{"formula": "Rh(CH3)(CO)2* dissociation into Rh(CO)2* and CH3* on Rh(111)", "xc": "rev-vdW-DF2", "remark": "this method puts whole depositions too far uphill", "ΔE of reaction with adsorbates at infinite separation [eV]": -0.12}
{"formula": "reaction Ru(Cp)* + O* → Ru(cyclo[CCHCHCHCH])* + OH* on Ru(10-15)", "xc": "RPBE//rev-vdW-DF2", "remark": "this method puts whole depositions too far uphill", "ΔE of reaction with adsorbates at infinite separation [eV]": 0.59}
{"formula": "bare Mo(110) surface", "case": "reaction Mo(PhEt)2 → C16H19Mo* + H* (by C-H scission; Mo(PhEt)2 = bis(ethylbenzene)molybdenum) at a full inhibitor layer of (dimethylamino)trimethylsilane (bound by SiMe3(NMe2) → SiC5H14N* + ½ H2; 2.0 per nm²), simulation cell cross-section 1.54 nm²", "xc": "optB88-vdW//r2SCAN+rVV10", "remark": "not checked against measurements; a structure isn't fully relaxed", "final-state energy with products adsorbed, relative to reactants at infinite separation [eV]": -0.73}
{"formula": "reaction Cu(dmap)2* → Cu(CH3N(CH3)CH2C(CH3)O)(dmap)* + H* on Cu(111)", "case": "dmap: 1-dimethylamino-2-propoxide", "xc": "rev-vdW-DF2", "remark": "this method puts whole depositions too far uphill", "ΔE of reaction with adsorbates at infinite separation [eV]": 0.14}
{"formula": "reaction Mo((CH3)3CN)2(HN(CH3)2)N* → Mo((CH3)3CN)2N* + HN(CH3)2* on Mo/N-terminated β-Mo2N(001)", "xc": "optB88-vdW//rev-vdW-DF2", "remark": "this method puts whole depositions too far uphill; the program warned about an electronic state", "ΔE of reaction with adsorbates at infinite separation [eV]": -0.72}
{"formula": "dissociation of adsorbed CH3CH2CH2C into adsorbed CH3CH2CHC and H on W(110)", "xc": "optB88-vdW//rev-vdW-DF2", "remark": "not checked against measurements", "ΔE of reaction with adsorbates at infinite separation [eV]": -0.07}
{"formula": "amorphous SiO2 with 4.1 OH per 100 Å² of surface", "case": "reaction O-H* + Ru(EtCp)2 → O-Ru(EtCp)* + EtCpH (Ru(EtCp)2 = bis(ethylcyclopentadienyl)ruthenium) at a full inhibitor layer of (3-aminopropyl)triethoxysilane (bound by APTES + H* → SiC7H18NO2* + C2H6O; 1.4 per nm²), simulation cell cross-section 1.45 nm²", "xc": "ωB97M-V//r2SCAN+rVV10", "remark": "not checked against measurements; one patch of a glass that a learned potential made; the separated products may be too high; the slab has a lower form", "ΔEr for non-interacting reactants going to non-interacting products [eV]": 1.78}
{"formula": "dissociation of adsorbed TaNBr2 into adsorbed TaBr2 and adsorbed N on the N-terminated (10-11) surface of ε-TaN", "xc": "RPBE//rev-vdW-DF2", "remark": "this method puts whole depositions too far uphill", "ΔE of reaction with adsorbates at infinite separation [eV]": 1.11}
{"formula": "splitting of surface-bound NH into adsorbed hydrogen and nitrogen atoms on Ir(111)", "xc": "r2SCAN+rVV10//rev-vdW-DF2", "remark": "not checked against measurements", "ΔE of reaction with adsorbates at infinite separation [eV]": 0.14}
{"formula": "chlorinated α-Al2O3(0001) surface with 5.1 terminal Cl/nm² and 5.1 bridging OH/nm²", "case": "etch step *AlCl + *OH + HF(g) + HF(g) → *AlCl-F + HF(g) + H2O(g) (HF turning OH into H2O, with a second HF as the proton's relay), supercell cross-section 1.37 nm²", "xc": "RPBE//r2SCAN+rVV10", "remark": "not checked against measurements; the product is barely a minimum", "energy of the adsorbed products relative to the separated reactants [eV]": 1.24}